Computed values

According to HLE17, N incorporated on the S sublattice (next to 2 S) in TlKS3 in Cc (1 in every 18 substituted) has a net spin magnetization integrated over the cell of 1.004 μ_B and a maximum atom-resolved spin moment of 0.482 μ_B.

According to HISS, the AlGaInP3 (010) surface in Cc (11.9 Å thick film) has an ionization potential (IP) of 6.08 eV.

At the r²SCAN level, the CuAu2Sc3 (110) surface in P4/mmm (9.4 Å thick film) shows a mean nearest-neighbor separation of 2.742 angstrom, a distance between the top and bottom atomic planes of the slab of 7.284 angstrom and a smallest interatomic separation of 2.633 angstrom.

At the GGA-PBEsol level, BiAlPt2Zr2 in I-42d shows an average electron effective mass of 0.74 m₀.